First-principles data

NaTlCd2Te4 (space group I-42m) was studied in HSE06 hybrid DFT, where its calculated band gap equals 1.3 eV.
RbCa3FeTa3O13 (space group #4) was studied in r2SCAN meta-GGA, where its shear modulus equals 35 GPa and its Young's modulus equals 94 GPa.
Within r2SCAN+rVV10, Na2MgSnS4 (space group #10) is found to have a shear modulus of 36 GPa and a Young's modulus of 89 GPa.
MoSb2O8 (space group P21) was studied in r2SCANh, where its formation energy equals -1.6 eV/atom.
Within r2SCAN+rVV10, ZrS2 (space group #11) is found to have a formation energy of -1.5 eV/atom. Experimentally, ZrS2 (hexagonal, P-3m1) has a formation enthalpy of -577.4 kJ/mol, or -1.995 eV/atom (298 K).
CaRhO3 (space group #148) was studied in r2SCAN meta-GGA (remark: the magnetic order is undecided), where its largest atomic moment equals 0.50 μB, its magnetisation equals 0.19 T, its size of the spin polarisation at Fermi level equals 99 % and its lead of parallel spins over the best other order equals 1 meV per magnetic atom.
La3Ti2N6 (space group #139) was studied in r2SCAN meta-GGA (remark: with most of the surface rearranged), where its mean surface energy of the equilibrium shape equals 1.10 J/m², its share of the equilibrium shape on its main form of face equals 47 %, its flatness of the equilibrium shape equals 1, its elongation of the equilibrium shape equals 1.05, its sphericity of the equilibrium shape equals 0.94 and its formation energy of a 5 nm particle equals -1.504 eV per atom.
NbSn2 (space group Fddd) was studied in r2SCAN meta-GGA, where its density equals 8.12 g/cm³, its energy above competing phases equals -2 meV/atom, its cohesive energy equals 4.43 eV/atom and its states at Fermi level equals 0.54 per eV per atom. In experiments on it, the density is 8.08 g/cm³.
Within DFT (PBEsol), Zr2ON2 (space group #62) is found to have a formation energy of -2.2 eV/atom.
CsCuSnSe3 (space group #63) was studied in r2SCAN+rVV10, where its formation energy equals -0.7 eV/atom.
TiO2 (space group #164) was studied in r2SCAN meta-GGA, where its magnetic moment equals 0.0 μB/atom.
Within r2SCAN meta-GGA, CuB2O4 (space group #14) is found to have a density of 3.84 g/cm³, an energy above competing phases of 92 meV/atom and a cohesive energy of 5.95 eV/atom. Experimentally, CuB2O4 (I-42d) has a density of 3.86 g/cm³ (powder).
BaTm2Se4 (space group Pnma) was studied in G0W0 with the Wannier-Mott model (from r2SCAN) (remark: with the binding by the Wannier-Mott model; 4f levels left out), where its calculated optical gap by G0W0 and the Bethe-Salpeter equation equals 2.67 eV.
Within r2SCAN+U, a neutral titanium monovacancy in Sc3TiO6 (space group #206) (Ti-rich growth conditions) is found to have a formation energy of 3.8 eV.
NaCr4Tc(CO)20(C2HNF2)3(CN)F2 (space group #1) was studied in r2SCAN+rVV10, where its density equals 2.17 g/cm³ and its cohesive energy equals 5.45 eV/atom.
Within r2SCAN meta-GGA, the (110) surface of Ca2ZnO3 (space group Cmc21) is found to have a surface energy of 0.9 J/m2.